Calculated properties

Compound & Space group & Theory & Calculated band gap Eg [eV] \\
\hline
Tl3Br2I & P-6m2 & HSE03 & 2.15 \\
In4AsSb3 & P-43m & WC & 0.00 \\